1. K2TlLi3I3Br3 (space group Cm): PET-MAD-S 1.6 (machine-learned potential) (remark: doubtful: the cell and its end members may not have kept one structure) ΔE_mix vs. R3m TlLiIBr and R3m KLiIBr 0.514 meV/atom